Computed values

Task: estimate the B2GP-PLYP-D3(BJ)//ωB97X-D3(BJ) result for the gas-phase dissociative electron attachment e⁻ + Al(OMe)3 → Al(OMe)2 + OCH3⁻ (remark: not checked against measurements).
Answer: thermochemical onset at 0 K 3.39 eV

Q: What does ωB97M-V//ωB97X-D3(BJ) give for SiBr3SiBr2⁻ formation by electron attachment to gas-phase Si2Br6 with loss of a neutral bromine atom (parent molecule: hexabromodisilane) (remark: not checked against measurements)?
A: The thermochemical onset at 0 K is 0.33 eV.

Task: estimate the B2GP-PLYP-D3(BJ)//ωB97X-D3(BJ) result for CClBr2⁻ formation by electron attachment to gas-phase CClBr3 with loss of a neutral bromine atom (remark: not checked against measurements).
Answer: thermochemical onset at 0 K 0.07 eV

Q: What does CCSD(T)//ωB97X-D3(BJ) give for the gas-phase dissociative electron attachment e⁻ + dmbd → CH3C(CH2)C(CH2)2⁻ + H (parent molecule: 2,3-dimethyl-1,3-butadiene) (remark: not checked against measurements)?
A: The thermochemical onset at 0 K is 3.21 eV.